Simulation summary

NbMoS4 (P-6m2) by DFT-LDA (remark: doubtful) → N(E) within ~0.4 eV of E_F 0.361 states/eV per atom
orthorhombic ZnCdTi₂C₂Se₂ (Pmm2, No. 25), superlattice period 1 + 1 by GGA-PBE → N(E) within ~0.4 eV of E_F 0.162 states/eV per atom
trigonal YAl₂SiGe (P3̄m1, No. 164), superlattice period 2 + 2 by GGA-PBE → N(E) within ~0.4 eV of E_F 0.288 states/eV per atom
C15 HfZn2 (Fd-3m) by GGA-PBE (remark: doubtful) → N(E) within ~0.4 eV of E_F 0.912 states/eV per atom
tetragonal LiSc (P4/mmm, No. 123), superlattice period 1 + 1 by DFT-LDA → N(E) within ~0.4 eV of E_F 1.112 states/eV per atom
trigonal MnSnNP (P3m1, No. 156) by GGA-PBEsol → N(E) within ~0.4 eV of E_F 0.511 states/eV per atom, degree of spin polarisation around E_F -22.01 %, maximum site-projected spin moment 1.999 Bohr magnetons
HfZrTi2Nb2N6 (P3m1), 2 + 2 superlattice by GGA-PBE → N(E) within ~0.4 eV of E_F 0.393 states/eV per atom
fcc silver by GGA-PBE (remark: doubtful) → N(E) within ~0.4 eV of E_F 0.262 states/eV per atom